Computed values

elpasolite Cs2NaScCl6
functional: r²SCAN+rVV10
volumetric mass density: 3.23 g cm⁻³
ΔE vs. competing phases: -27 meV atom⁻¹
crystal binding energy relative to isolated atoms: 3.94 eV per atom

gillespite-type CaCrSi4O10
functional: r²SCAN+U
volumetric mass density: 2.93 g cm⁻³
ΔE vs. competing phases: 24 meV atom⁻¹

Hf2S (P63/mmc)
functional: r²SCAN
volumetric mass density: 11.11 g cm⁻³
ΔE vs. competing phases: -44 meV atom⁻¹
crystal binding energy relative to isolated atoms: 6.40 eV per atom
density of states at the Fermi level: 0.37 per eV per atom
measured: density 11 g/cm³ (x-ray)

Zr3Al3C5 (P63/mmc)
functional: PBEsol
volumetric mass density: 5.21 g cm⁻³
ΔE vs. competing phases: -3 meV atom⁻¹
density of states at the Fermi level: 0.09 per eV per atom
measured: density 5.02 g/cm³ (ceramic)

Ca3MoO6 (P21/c)
functional: r²SCAN+rVV10
volumetric mass density: 4.10 g cm⁻³
ΔE vs. competing phases: 0 meV atom⁻¹
crystal binding energy relative to isolated atoms: 5.95 eV per atom

ZrGeSi (C2/c, #15)
functional: r²SCAN
volumetric mass density: 6.13 g cm⁻³
ΔE vs. competing phases: 136 meV atom⁻¹
crystal binding energy relative to isolated atoms: 5.26 eV per atom
density of states at the Fermi level: 0.32 per eV per atom

Cu5Ge2 (Cmcm, #63)
functional: r²SCAN
volumetric mass density: 8.30 g cm⁻³
ΔE vs. competing phases: 68 meV atom⁻¹
crystal binding energy relative to isolated atoms: 3.82 eV per atom
density of states at the Fermi level: 0.34 per eV per atom

ZrVF6 (Fm-3m)
functional: r²SCAN
volumetric mass density: 3.16 g cm⁻³
ΔE vs. competing phases: 0 meV atom⁻¹
crystal binding energy relative to isolated atoms: 5.62 eV per atom